We ran DFT-HSE06 on Cr on B's site in cubic BAs [F-43m] (charge +1, 2 unpaired electrons) (remark: from a small supercell, whose images affect the defect strongly) and found that its nearest-neighbor Cr–As distance (4 As atoms) is 2.30 Å and its stretching force constant between chromium and each of its 4 nearest arsenic atoms is 12.6 eV/Å².